DFT results

| compound | space group | functional | result |
|---|---|---|---|
| radium barium palladium telluride (Ra7BaPd2Te2) | P3m1, no. 156 | r2SCAN+rVV10 | ρ_calc 5.78 g cm⁻³; formation energy with respect to competing phases 58 meV atom⁻¹; E_coh per atom 3.13 eV atom⁻¹; density of states at the Fermi energy 0.46 per eV per atom |
| strontium lanthanum bismuth sulfide (Sr5La19Bi3S29) | P1, no. 1 | r2SCAN | ρ_calc 5.40 g cm⁻³; formation energy with respect to competing phases 43 meV atom⁻¹; E_coh per atom 5.49 eV atom⁻¹ |
| zirconium aluminum carbide (Zr4Al5C7) | P63/mmc, no. 194 | r2SCAN+rVV10 | ρ_calc 5.03 g cm⁻³; formation energy with respect to competing phases 43 meV atom⁻¹; E_coh per atom 6.66 eV atom⁻¹; density of states at the Fermi energy 0.15 per eV per atom |
| Sr7Ru3O13 | Pbam | r2SCAN | ρ_calc 5.76 g cm⁻³; formation energy with respect to competing phases 6 meV atom⁻¹; E_coh per atom 5.38 eV atom⁻¹; density of states at the Fermi energy 0.18 per eV per atom |
| strontium platinum aluminum germanide (SrPtAl4Ge2) | P4/mmm, no. 123 | r2SCAN | ρ_calc 5.77 g cm⁻³; formation energy with respect to competing phases 14 meV atom⁻¹; density of states at the Fermi energy 0.22 per eV per atom |
| Y-Cu-Al compound Y2Cu3Al5 | P4mm, no. 99 | r2SCAN | ρ_calc 4.76 g cm⁻³; formation energy with respect to competing phases 33 meV atom⁻¹; E_coh per atom 4.26 eV atom⁻¹; density of states at the Fermi energy 0.35 per eV per atom |
| LaPtAl3 | I4mm | r2SCAN | ρ_calc 6.75 g cm⁻³; formation energy with respect to competing phases -17 meV atom⁻¹; E_coh per atom 5.00 eV atom⁻¹; density of states at the Fermi energy 0.48 per eV per atom |
| scandium hafnium nitride (ScHfN2) | P4/nmm, no. 129 | r2SCAN | ρ_calc 9.12 g cm⁻³; formation energy with respect to competing phases 18 meV atom⁻¹; E_coh per atom 7.08 eV atom⁻¹; density of states at the Fermi energy 0.22 per eV per atom |
| aluminum sulfide (Al3S4) | Fd-3m, no. 227 | r2SCAN | ρ_calc 2.76 g cm⁻³; formation energy with respect to competing phases 129 meV atom⁻¹; E_coh per atom 4.28 eV atom⁻¹; density of states at the Fermi energy 0.22 per eV per atom |
| cesium copper oxide (Cs3Cu5O4) | C2/m, no. 12 | r2SCAN | ρ_calc 4.82 g cm⁻³; formation energy with respect to competing phases 124 meV atom⁻¹; E_coh per atom 3.57 eV atom⁻¹ |
| La3Pd3Se4 | I-43d | r2SCAN | ρ_calc 7.68 g cm⁻³; formation energy with respect to competing phases 212 meV atom⁻¹; E_coh per atom 4.89 eV atom⁻¹; density of states at the Fermi energy 1.03 per eV per atom |
| magnesium osmium oxide (MgOs2O6) | C2/m, no. 12 | r2SCAN | ρ_calc 8.51 g cm⁻³; formation energy with respect to competing phases 50 meV atom⁻¹; E_coh per atom 5.42 eV atom⁻¹ |